First-principles data

We ran WC on InMn6Sb (No. 187) (ferromagnetic order) and found that its total magnetic moment per atom is 1.4 μB/atom.
We ran DFT-r2SCAN on PtIr (No. 123) and found that its density of states N(E) averaged over approximately EF ± 0.2 eV is 1.314 states/eV per atom and its mean Fermi speed is 4.656 10⁵ m/s.
We ran MACE-MPA-0 (machine-learned potential) on NiCuAl (Pmmm) and found that its lowest q = 0 optical phonon frequency ν_opt (minus sign if imaginary) is -86.05 cm-1.
When SrMgTi2O6 (I-42m) is calculated with DFT-PBEsol (remark: doubtful), the effective mass of electrons is 1.48 m_e.
We ran PET-OMAD-S (machine-learned potential) on NaCu3Ru2S6 (C2/m) and found that its enthalpy of formation is -0.3 eV/atom.
When Fe3GaC (Pm-3m) is calculated with DFT-r2SCAN, the density of states N(E) averaged over approximately EF ± 0.2 eV is 0.866 states/eV per atom, the spin polarisation near the Fermi level is -58.11 % and the largest local spin magnetic moment μ_spin is 2.174 μ_B.
When LaSO (No. 64) (ε_[100] = -1.5%, uniaxial) is calculated with DFT-PBEsol, the E_strain is 1.489 meV/atom and the uniaxial stress σ (positive in tension) is -1.688 GPa.
When BiYLi2S4 (No. 12) is calculated with LAK, the mean atomic volume is 22 Å3/atom.
When AlGaZnO4 (No. 74) (under biaxial strain of -2.4% in the (001) plane) is calculated with DFT-PBEsol, the effective mass of electrons is 0.30 m_e.
When ordered Ga0.5Al0.5N (No. 156) (P3m1 ordered phase, 50% dissimilar pairs) is calculated with PET-OMat-S (machine-learned potential), the mean atomic volume is 11 Å3/atom.
We ran GW (G₀W₀@PBEsol) on ZrHf2S6 (No. 164) and found that its theoretical bandgap energy is 1.6 eV.
When CsCl-type CoHf is calculated with DFT-PBE (remark: without LO-TO splitting), the highest optical phonon frequency at Γ is 170 cm-1.